formula; space group; system; method; remark; result; experimental value
CuIn₄N₄; P6̄m2, hexagonal; -; DFT-r2SCAN; only rough, in a semimetal; middle principal plasma frequency normalised by the highest 0.72; -
Mg₂CoGaGe₂; Pccm, orthorhombic; no spin; DFT-r2SCAN; -; calculated energy band gap 0.00 eV; -
KZnAs; P63/mmc; (11-23) surface; r²SCAN+rVV10; -; surface energy per unit area 0.62 J/m^2; -
theta-TaN; P-6m2; gap: HSE06, wavelength: 365, period: 100, width: 30, height: 225; Meep, on r²SCAN; -; "wire-grid polarizer extinction ratio at 365 nm 60.4 dB; optical transmission through the wire-grid polarizer (WGP) at 365 nm 47 %"; -
PtGeTe; P2₁3, cubic; carriers: electrons; DFT-HSE06; -; minimum vertical separation between the two lowest conduction bands near the CBM (HSE06, up to 5 eV) 0.00 eV; -
4H-BaRuO₃; P6₃/mmc, hexagonal; (112̄2) slab; DFT-r2SCAN; -; surface energy per unit area 1.09 J/m^2; -
Fe₃Rh₂; I4/mmm, tetragonal; -; G0W0 from PBEsol; -; "PBEsol+G0W0 quasiparticle lifetime of electrons 2 eV above the Fermi level 2.3 fs; electron inelastic mean free path at 2 eV (G0W0 on top of PBEsol) 1.2 nm; electron inelastic mean free path at 5 eV (G0W0 on top of PBEsol) 1.3 nm; inelastic lifetime τ of 2 eV holes from PBEsol-based G0W0 4.2 fs; inelastic mean free path λh for holes at 2 eV from one-shot GW with a PBEsol starting point 0.8 nm; PBEsol-based G₀W₀ electron inelastic mean free path ratio (majority over minority spin) at 2 eV 28.6"; -
NaGa₃Se₅; P2₁/c, monoclinic; -; r²SCAN+rVV10; -; V/N 27.7 Å³/atom; -
MoRe3B4; P-6m2; -; DFT-r2SCAN; -; ΔEf -0.29 eV atom⁻¹; -
K2SnSbCl; P3m1; -; r²SCAN+rVV10; -; compression modulus 24 GPa; -
GaS; Pnnm, orthorhombic; -; DFT-HSE06; -; "calculated minimum direct band gap 2.94 eV; calculated Eg (with SOC) 2.67 eV"; GaS (P63/mmc): smallest direct gap 2.8 eV (298 K, approximate one-photon absorption edge), band gap 2.4 eV (approximate)
YTiRuO₆; P2₁/m, monoclinic; -; DFT-r2SCAN; -; compression modulus 130 GPa; -
(PH₂F₂)(BF₄); P1, triclinic; -; r²SCAN+rVV10; -; V/N 11.1 Å³/atom; -
BiScO4; P2/c; -; DFT-r2SCAN; -; net magnetic moment μ 0.00 μB per atom; -
TaV₃O₆; R3, rhombohedral; -; r²SCAN+U+rVV10; -; ΔEf -2.65 eV atom⁻¹; -
KIn₂Sb₂; R3̄m, rhombohedral; -; r²SCAN+rVV10; -; "G-modulus 13 GPa; E-modulus 34 GPa"; -
InAlSb2; I-42d; carriers: electrons, per-atom: 0.1; DFT-r2SCAN; the doped crystal may be unstable; "Tc at 0.1 e/atom electron doping (r2SCAN) 3.9 K; superconducting critical temperature Tc at an electron doping of 0.1 per atom (anisotropic theory, r2SCAN) 4.2 K; λ (r2SCAN, electron doping of 0.1 e/atom) 0.79; Allen-Dynes logarithmic average frequency ωln for n-type doping of 0.1 carriers per atom, calculated with r2SCAN 8.0 meV"; -
Sr3Mg2CdZn3Sb6; P31m; -; DFT-r2SCAN; -; V/N 28.9 Å³/atom; -
Na₂HgGeS₄; I4̄2m, tetragonal; -; DFT-r2SCAN; or more; hole effective mass in the heaviest direction 50 m₀; -
Ni4(SeO3)2ClF3; Pc; -; DFT-r2SCAN; -; calculated minimum direct band gap 2.56 eV; -
spinel Mg₂GeO₄; -; -; DFT-HSE06; -; "electron density-of-states effective mass (HSE06) 0.35 m₀; HSE06 conduction-band complexity factor 1; minimum eigenvalue of the electron effective mass tensor at the HSE06 level 0.36 m₀; HSE06 conduction-band effective mass in the heavy-mass direction 0.36 m₀; minimum same-k energy spacing from the lowest conduction band to the next near the conduction band minimum in HSE06 1.53 eV; assured electron complexity factor (HSE06) 1"; -
CaNd₂Te₈Se₂; P4̄m2, tetragonal; -; r²SCAN, from the Fermi surface; -; direction-averaged plasma frequency 7.04 eV; -
Zr2Ge; I4/mcm; spin-orbit: if heavy; phonons alone in r²SCAN, at 300 K; -; "intrinsic (phonon-limited) resistivity ρe-ph at T = 300 K (r²SCAN plus SOC correction, if any) 21.37 uOhm cm; electron MFP at 300 K (r²SCAN, incl. SOC correction if any) 8.9 nm"; -
Y₆MgC₃S₄; R3̄m, rhombohedral; wavelength: 850, thickness: 600, diameter: 5, bias: 1.2, gap: HSE06, bands: hse06; AMSET (on HSE06's bands); -; "electron mobility (μe) in the PD 243.4 cm²/Vs; hole drift mobility in the photodiode 51.4 cm²/Vs"; -
La₃Ga₅O₁₂; Ia3̄d, cubic; temperature: 300; DFT-r2SCAN; -; 4-phonon to total scattering rate ratio for heat-carrying modes (phonon BTE, r2SCAN, 300 K) 3.1 %; -
CdSnP₈; P1̄, triclinic; (11̄1) slab; DFT-r2SCAN; -; work function 5.11 eV; -
TlGeTe₂; I4/mcm, tetragonal; (100) slab; r²SCAN+rVV10; -; work function 4.43 eV; -
V₂Os₇C; P3̄m1, trigonal; -; DFT-HSE06; -; calculated energy band gap 0.00 eV; -
Ge2SiAs3; C2/m; carriers: holes; HSE06 with spin-orbit coupling where it matters, averaged at 300 K, over all directions; -; avg. mh* at the HSE06 level 0.48 m₀; -
ZnInGaO4; Imma; temperature: 300, bands: hse06, carriers: electrons, doping: 19; AMSET (r²SCAN's bands fitted to HSE06's, with spin-orbit coupling); -; "AMSET-calculated electron mobility μe at 300 K 264 cm²/Vs; electron mobility μe at 300 K along the second-highest-mobility axis (AMSET) 251 cm²/Vs; Fröhlich scattering fraction for electrons in the impurity-free crystal at 300 K 97 %; electron POP scattering rate at 300 K (undoped crystal) 25.2 per ps; electron drift mobility μ computed using AMSET at a carrier density of 10¹⁹ cm⁻³ and 300 K 173 cm²/Vs; n-type electrical conductivity from AMSET at a carrier density of 10¹⁹ cm⁻³ and T = 300 K 277 S/cm"; ZnInGaO4 (amorphous): electron mobility 10 cm²/(V s) (298 K, film deposited at room temperature)
HgZnI4; I-4; -; DFT-r2SCAN; -; net magnetic moment μ 0.00 μB per atom; -
cubic SiP₂; -; -; DFT-r2SCAN; -; "degree of current spin polarization (negative when minority-spin dominated) 0.00 %; minimum directional plasma frequency 2.81 eV; max. eigenvalue of the ωp tensor 2.81 eV; resistivity–mean free path product 39.9 10⁻¹⁶ Ω m²; resistivity × electron MFP, best axis 39.9 10⁻¹⁶ Ω m²; worst-axis ρλ product 39.9 10⁻¹⁶ Ω m²"; -